First-principles data

With r²SCAN+rVV10, we obtain for InPrBa3S6 (#167) a formation energy of -2.13 eV/atom.
With DFT (r2SCAN), we obtain for TiCr2Na2S6 (#12) a formation energy of -1.34 eV/atom.
Calculations on ThLiCsO3 (#63) with DFT (r2SCAN) yield a formation energy of -2.88 eV/atom.
Calculations on C5H4N2O5Pb (#14) with r²SCAN+rVV10 yield a formation energy of -0.76 eV/atom.
Calculations on Eu2CN2F2 (#164) with DFT (r2SCAN) yield a formation energy of -2.29 eV/atom.
With DFT (r2SCAN), we obtain for ordered Ag3AuSe1.5S0.5 (#5) a formation energy of -0.14 eV/atom.
Calculations on Mn4YCaGe4 (#123) with DFT (r2SCAN) yield a formation energy of -0.55 eV/atom.
With DFT (r2SCAN), we obtain for Al3PtZr3Ge2 (#189) a formation energy of -0.82 eV/atom.
Calculations on SnZn5Sc2 (#63) with DFT (r2SCAN) yield a formation energy of -0.37 eV/atom.
Calculations on ThCr2Si2-type Co2NpSi2 with DFT (r2SCAN) yield a formation energy of -0.60 eV/atom.
Calculations on IrBa4 (#141) with DFT (r2SCAN) yield a formation energy of -0.18 eV/atom.
Calculations on Hf3NiAu2Al3 (P-62m) with DFT (r2SCAN) yield a formation energy of -0.67 eV/atom.
Calculations on KIn2F8 (C2/m) with DFT (r2SCAN) yield a formation energy of -2.62 eV/atom.
Calculations on CoScBN (#129) with DFT (r2SCAN) yield a formation energy of -1.16 eV/atom.
With DFT (r2SCAN), we obtain for Sn2CuPt9 (#123) a formation energy of -0.28 eV/atom.
With DFT (r2SCAN), we obtain for Al2InSc8 (#71) a formation energy of -0.27 eV/atom.
Calculations on PaK2RbS4 (#10) with r²SCAN+rVV10 yield a formation energy of -1.69 eV/atom.
Calculations on CaGeF6 (#148) with DFT (r2SCAN) yield a formation energy of -3.30 eV/atom.
With DFT (r2SCAN), we obtain for HfFe3Co8Ga4 (R-3m) a formation energy of -0.27 eV/atom.
Calculations on GaBa4N (#12) with r²SCAN+rVV10 yield a formation energy of -0.46 eV/atom.
Calculations on Pu4LiO12 (#12) with DFT (r2SCAN) yield a formation energy of -2.64 eV/atom.
With r²SCAN+rVV10, we obtain for Hf2PSe2 (R-3m) a formation energy of -1.50 eV/atom.
With DFT (r2SCAN), we obtain for Ga2Sc8Si (#12) a formation energy of -0.41 eV/atom.
With DFT (r2SCAN), we obtain for FeZr6Sb2 (#189) a formation energy of -0.55 eV/atom.
Calculations on Nb5Fe4Si4 (I4/m) with DFT (r2SCAN) yield a formation energy of -0.54 eV/atom.
With DFT (r2SCAN), we obtain for BiSnPd2La (#129) a formation energy of -0.80 eV/atom.
Calculations on C16H13IN2O (P-1) with r²SCAN+rVV10 yield a formation energy of -0.03 eV/atom.
Calculations on C12H13CuN3O8 (#2) with r²SCAN+rVV10 yield a formation energy of -0.42 eV/atom.
With DFT (r2SCAN), we obtain for FeWSi (#216) a formation energy of -0.16 eV/atom.
With DFT (r2SCAN), we obtain for Ga3NiCo2 (#123) a formation energy of -0.25 eV/atom.
Calculations on cubic antiperovskite Sr3SiO with r²SCAN+rVV10 yield a formation energy of -1.52 eV/atom.
Calculations on MoZrCa2O6 (#14) with r²SCAN+U yield a formation energy of -3.15 eV/atom.